First-principles data

SrRuFeO6 [P312], Mn substituting for Fe, 1 in 6
functional: GGA-PBEsol
remark: doubtful
substitution energy: -0.70 eV

gallium iodide GaI2 [Cm], bromine atom occupying an iodine lattice site (BrI) (site 3 of 3), site fraction 1/16
functional: LAK
remark: doubtful: it includes the strain energy of another functional's geometry
substitution energy: -0.51 eV

Hg2Ge2P3As [C2], N substituting for P (site 2 of 2), 1 in 12
functional: SevenNet-l3i5 (machine-learned potential)
substitution energy: 1.12 eV

lanthanum palladium silver phosphide La2Pd3AgP4 [C222], gold atom occupying a palladium lattice site (AuPd) (4-fold site), site fraction 1/9
functional: r²SCAN
substitution energy: 0.78 eV

SrVNiAs2 [I-4m2], Pt substituting for Ni, 1 in 5
functional: r²SCAN
substitution energy: -0.33 eV

β-CuCNS [P63mc], boron substitutional on copper, 1 in 8
functional: r²SCAN
substitution energy: 3.93 eV

SnGe5SeTe5 [P1], bismuth atom occupying a germanium lattice site (BiGe) (site 4 of 5), site fraction 1/10
functional: GGA-PBEsol
remark: doubtful
substitution energy: 0.39 eV

In3GaNAs3 [P1], silicon atom occupying a gallium lattice site (SiGa), site fraction 1/4
functional: r2SCAN-L
remark: doubtful: it includes the strain energy of another functional's geometry
substitution energy: 0.39 eV

Sb2SeTe2 [P-1], bromine atom occupying a selenium lattice site (BrSe) (6-fold site), site fraction 1/6
functional: PET-MAD-S 1.6+D3(BJ) (machine-learned potential)
substitution energy: -0.29 eV

cesium rubidium telluride CsRbTe [P4/nmm], antimony atom occupying a tellurium lattice site (SbTe), site fraction 1/8
functional: GGA-PBEsol
substitution energy: 2.57 eV

Sr4PSe2 [P21/m], antimony atom occupying a phosphorus lattice site (SbP), site fraction 1/4
functional: r²SCAN
substitution energy: -0.22 eV

magnesium lead tin sulfide MgPbSnS3 [P3m1], silver atom occupying a tin lattice site (AgSn) (site 1 of 2), site fraction 1/8
functional: r2SCAN+rVV10+SOC
substitution energy: 0.30 eV

intermetallic Cu3Zn [I4/mmm], silver atom occupying a copper lattice site (AgCu) (site 2 of 2), site fraction 1/24
functional: PET-OMat-S (machine-learned potential)
substitution energy: 0.35 eV

MgScNi [P31m], Cu substituting for Ni (9-fold site), 1 in 9
functional: r2SCAN+rVV10
substitution energy: 0.23 eV

intermetallic Zr3Ir4 [R-3], palladium atom occupying an iridium lattice site (PdIr) (14-fold site), site fraction 1/16
functional: BEEF-vdW
substitution energy: -0.28 eV

zirconium cobalt silicide ZrCoSi [Pnma], gallium atom occupying a silicon lattice site (GaSi), site fraction 1/8
functional: vdW-DF-C09
remark: doubtful: it includes the strain energy of another functional's geometry
substitution energy: 1.16 eV

intermetallic V7Al [R-3m], zinc atom occupying an aluminum lattice site (Zn_{Al}), site fraction 1/4
functional: PET-MAD-S 1.6 (machine-learned potential)
substitution energy: 0.70 eV

intermetallic Pd12AuIn3 [P4/mmm], lead atom occupying an indium lattice site (PbIn) (site 2 of 2), site fraction 1/6
functional: BEEF-vdW
substitution energy: 0.67 eV

TiAl3-type Pd3In, iridium atom occupying an indium lattice site (IrIn), site fraction 1/8
functional: LDA
remark: doubtful: it includes the strain energy of another functional's geometry
substitution energy: 2.71 eV

A15 Cr3Rh, copper atom occupying a rhodium lattice site (CuRh), site fraction 1/8
functional: HSE06
substitution energy: 0.53 eV

Bi3Sb3S2Te7 [P1], selenium atom occupying a tellurium lattice site (SeTe) (site 1 of 7), site fraction 1/14
functional: SevenNet-0+D3(BJ) (machine-learned potential)
substitution energy: -0.35 eV

intermetallic Ti3Ni [Pm-3n], molybdenum atom occupying a titanium lattice site (MoTi), site fraction 1/24
functional: r2SCAN+SOC
remark: doubtful: it includes the strain energy of another functional's geometry
substitution energy: -0.26 eV

intermetallic Ta3Nb4 [I4/mmm], zirconium atom occupying a tantalum lattice site (ZrTa) (site 1 of 2), site fraction 1/15
functional: r²SCAN
substitution energy: 0.41 eV

titanium palladium telluride TiPdTe4 [P-3m1], zirconium atom occupying a titanium lattice site (ZrTi), site fraction 1/4
functional: rVV10
substitution energy: -0.59 eV